{"compound": "N occupying the oxygen site in underdense a-InGaZnO₄ (ρ = 5.24 g cm⁻³)", "system": "O site with Ga–O = 1.87 Å and In–O = 2.11, 2.15 Å before defect formation", "method": "DD-PBE0", "remark": "a learned potential made the glass; not checked against measurements, and a related check on crystals missed; one site in one model", "transition level below conduction band (+1/-1) [eV]": 1.70, "transition level above valence band (+1/-1) [eV]": 2.11}
{"compound": "cubic rocksalt (B1) GaN with magnesium and niobium substituting 4.17% and 2.08% of the cations, respectively", "system": "fully relaxed, single Ga₄₅Mg₂NbN₄₈ SQS", "method": "r2SCAN", "remark": "the same calculation in r2SCAN+rVV10 missed its lab check", "energy relative to the wurtzite phase [meV per formula unit]": 848.7}
{"compound": "TlLi₃", "space_group": "Fm-3m, No. 225", "system": "relaxed using the r2SCAN functional", "method": "LAK + Boltzmann transport with a constant relaxation time", "remark": "the same calculation in r2SCAN missed its lab check on Hall coefficients for a constant mean free path", "ordinary weak-field Hall coefficient at 295 K (negative if electron-like) [×10⁻¹⁰ m³/C]": 1.14}
{"compound": "otherwise Cl-covered Si(001) with a (2×1) reconstruction", "system": "reaction H2S(g) → SH* + H* (dissociative adsorption) at the two atoms of one dimer (bare Si and bare Si), slab model with a 2.36 nm² lateral cell", "method": "RPBE//r2SCAN+rVV10", "remark": "not checked against measurements", "adsorption energy before reaction (negative if bound) [eV]": -0.61, "reaction energy (from the separated reactants to the product) [eV]": -2.08}
{"compound": "Σ19 (532)[-111] symmetric tilt grain boundary in fcc Au", "method": "r2SCAN", "remark": "this method missed its lab check", "grain boundary energy [J/m²]": 0.369, "excess volume per area [Å]": 0.30}
{"compound": "gas-phase dissociation InMe(OMe)2 → InMe(OMe) + OCH3", "method": "CCSD(T)//ωB97X-D3(BJ)", "remark": "not checked against measurements", "bond dissociation energy at 0 K [eV]": 3.19}
{"compound": "bare wurtzite ZnO(10-10)", "system": "ordered monolayer of the thiol C10H5F17S (R-SH → RS* + H*, R = 1H,1H,2H,2H-perfluorodecyl, H* on a surface anion), grafting density 2.39 molecules/nm², 2 per simulation cell", "method": "BEEF-vdW on rev-vdW-DF2 geometries", "remark": "not checked against measurements", "reaction energy per molecule (from the uncoated surface and the gas, negative if favourable) [eV]": -2.56}
{"compound": "alpha-quartz SiO₂(0001) bearing 9.7 geminal silanol groups per square nanometer", "system": "surface O atom (bonded to Si, and to W of the adsorbate; accepting an H bond from O; 0.3 Å above the adsorbate-free surface's top heavy atom) beside reacted W(NtBu)2(NMe2)2 (turned into C12H31N4W (with H from the slab, on O)), adsorbate coverage of 0.70 per nm²", "method": "PBEsol ΔSCF on r2SCAN+rVV10 geometries", "remark": "its lab check passed, but had no case like this; other products may be lower", "core-level O 1s binding energy (from the vacuum level of the adsorbate-free surface, calibrated to one measured line) [eV]": 536.33, "core-level O 1s binding-energy shift (relative to the substrate's own line) [eV]": -1.65}
{"compound": "In-Ga-Zn oxide (amorphous, 2:1:3 metal atomic ratio)", "system": "O atom (bonded to 1 In and 3 Zn; 2.83 Å from the defect) at an O vacancy (charge 0; the missing O was bonded to 2 In and 1 Zn; nearest metals Zn at 1.7 Å, In at 1.9 Å, In at 2.1 Å, In at 3.3 Å and Zn at 3.5 Å)", "method": "r2SCAN", "remark": "such values missed their lab check; a learned potential made the glass; it may ionize in a larger cell", "quadrupole coupling C_Q of ¹⁷O [MHz]": 1.98, "field-gradient asymmetry η": 0.80}
{"compound": "formation of TaNBr* and HBr* from TaNBr₂* and H* on the nitrogen-terminated (10-11) facet of ε-TaN", "method": "RPBE//rev-vdW-DF2", "remark": "this method puts whole depositions too far uphill", "reaction energy (each species adsorbed separately) [eV]": 2.51}
{"compound": "gas-phase addition reaction Ru[C(CH2)3](CO)₂ + N₂H₄ → Ru(NH₂)₂[C(CH2)3](CO)₂", "system": "tmm: trimethylenemethane", "method": "r2SCAN-D4//ωB97X-D3(BJ)", "remark": "the same calculation in ωB97M-V missed its lab check on activation energies; spin-contaminated", "activation enthalpy at 298 K (from separated reactants, singlet path) [kJ/mol]": 133.7}
{"compound": "Sb_Ga in free-standing monolayer GaTe", "method": "r2SCAN+rVV10", "remark": "such values missed their lab check", "transition level above valence band (0/-1) [eV]": 1.74, "transition level below conduction band (0/-1) [eV]": 0.11, "transition level relative to the vacuum level (0/-1) [eV]": -3.80, "transition level above valence band (-1/-2) [eV]": 2.29, "transition level below conduction band (-1/-2) [eV]": -0.44, "transition level relative to the vacuum level (-1/-2) [eV]": -3.25}
{"compound": "zinc-blende SiGe", "space_group": "F-43m", "system": "B on Si's site next to a vacancy of Si, an ordered alloy, charge 0, spin 1/2, about Cs symmetry, nucleus: Si with 4 Ge at 2.39 to 2.44 Å, 5.91 Å from the atom with the most spin, mean of 2 alike", "method": "HSE06", "remark": "the isotropic part lacks core polarization", "isotropic ²⁹Si hyperfine coupling a [MHz]": -16.1, "axial ²⁹Si hyperfine coupling b (A∥ = a + 2b) [MHz]": -4.26}
{"compound": "one Ag atom on free-standing graphene with a six-atom hole (one ring) whose 6 rim atoms each carry one H", "method": "RPBE on r2SCAN+rVV10 geometries", "remark": "the same calculation in r2SCAN+rVV10 missed its lab check", "binding energy (at its deepest site, against the free atom, positive if bound) [eV]": -0.15, "energy relative to the free atom (at the transition state for passing through) [eV]": 1.57, "energy relative to an adatom on the pristine sheet (at its deepest site) [eV]": -0.09, "energy relative to an adatom on the pristine sheet (at the transition state for passing through) [eV]": 1.33}
{"compound": "clean (001) surface of monoclinic HfO₂", "system": "ordered monolayer of the sulfonic acid C12H26O3S (R-SO3H → RSO3* + H*, R = dodecyl, H* on a surface anion), grafting density 3.79 molecules/nm², 1 per simulation cell", "method": "rev-vdW-DF2", "number of gauche bonds in the tails [per cell]": 0, "mean number of bonds to the surface [per molecule]": 3, "mean bond length from the molecule's O to the surface's Hf [Å]": 2.36}
{"compound": "rhodium interstitial in amorphous Ta₄N₅", "system": "largest interstitial voids as initial sites, relaxed, arithmetic mean over sites", "method": "r2SCAN", "remark": "this method missed its lab check; a learned potential made the glass; the glass settled further at some sites; single hops understate the barrier to diffusion", "barrier of the easiest single hop [eV]": 1.29, "solution energy at the easiest hop's saddle (against bulk Rh) [eV]": 1.56}